Relaxed structures from a DFT study of the gas-phase protolysis Sc(N(CH3)2)3 + CH3OH → Sc(N(CH3)2)2(CH3O) + HN(CH3)2

They can include metastable forms and fragments. Learned potentials proposed many of the starting structures.

A free molecule (5 C, 15 H, 2 N, 1 O and 1 Sc atoms, singlet), relaxed in ωB97X-D3(BJ):
24
pbc="F F F"
Sc 0.216 0.076 -0.207
C -0.569 -1.76 2.216
H -0.176 -1.621 3.244
H -0.827 -2.834 2.112
H -1.51 -1.189 2.146
N 0.375 -1.327 1.209
C 1.62 -2.07 1.292
H 2.117 -1.946 2.276
H 2.331 -1.727 0.519
H 1.468 -3.159 1.141
C -1.494 2.2 -1.501
H -1.665 3.214 -1.087
H -2.318 2 -2.217
H -0.554 2.23 -2.077
N -1.421 1.191 -0.46
C -2.646 1.13 0.311
H -2.578 0.359 1.097
H -3.524 0.88 -0.319
H -2.872 2.092 0.814
C 2.838 0.453 -2.122
H 3.604 -0.263 -1.768
H 2.637 0.232 -3.187
H 3.276 1.467 -2.069
O 1.673 0.371 -1.364

The products' complex (7 C, 22 H, 3 N, 1 O and 1 Sc atoms, singlet), relaxed in ωB97X-D3(BJ):
34
pbc="F F F"
Sc 0.148 0.548 0.118
C 3.125 0.816 -0.101
H 3.776 1.338 0.632
H 3.792 0.172 -0.715
H 2.706 1.588 -0.77
N 2.064 0.065 0.538
C 2.589 -0.945 1.426
H 3.229 -1.685 0.897
H 3.211 -0.515 2.24
H 1.772 -1.507 1.91
C -1.637 -0.783 -2.041
H -1.904 -1.517 -2.822
H -1.696 0.234 -2.454
H -2.358 -0.861 -1.215
N -0.287 -1.01 -1.505
C -0.115 -2.356 -0.941
H -0.34 -3.148 -1.677
H 0.918 -2.469 -0.585
H -0.795 -2.466 -0.084
C -2.62 0.723 1.329
H -2.878 1.234 2.281
H -3.459 0.026 1.109
H -2.613 1.493 0.538
N -1.341 0.048 1.391
C -1.317 -0.951 2.433
H -2.083 -1.743 2.281
H -0.335 -1.451 2.477
H -1.505 -0.521 3.44
C -0.087 3.331 -1.592
H -0.632 4.119 -1.037
H 0.954 3.687 -1.732
H -0.547 3.259 -2.598
O -0.13 2.114 -0.925
H 0.396 -0.869 -2.244

The reactants' complex (7 C, 22 H, 3 N, 1 O and 1 Sc atoms, singlet), relaxed in ωB97X-D3(BJ):
34
pbc="F F F"
Sc -0.077 -0.157 -0.121
C 2.821 0.145 0.018
H 3.382 1.056 0.323
H 3.551 -0.692 0.011
H 2.504 0.296 -1.032
N 1.677 -0.113 0.866
C 2.053 -0.325 2.242
H 2.753 -1.179 2.361
H 2.556 0.561 2.687
H 1.165 -0.545 2.858
C 0.912 -1.814 -2.638
H 0.535 -2.831 -2.876
H 1.823 -1.939 -2.028
H 1.215 -1.351 -3.601
N -0.064 -1.021 -1.931
C -1.285 -0.843 -2.686
H -1.801 -1.802 -2.905
H -2.005 -0.216 -2.125
H -1.114 -0.338 -3.66
C -1.749 0.262 2.293
H -1.804 -0.483 3.115
H -2.593 0.969 2.452
H -0.812 0.832 2.449
N -1.766 -0.344 0.979
C -2.967 -1.116 0.753
H -3.887 -0.495 0.807
H -2.942 -1.584 -0.245
H -3.09 -1.931 1.496
C 0.5 3.018 0.043
H 1.43 2.804 -0.497
H 0.15 4.029 -0.215
H 0.691 2.938 1.124
O -0.46 2.038 -0.382
H -1.307 2.172 0.064
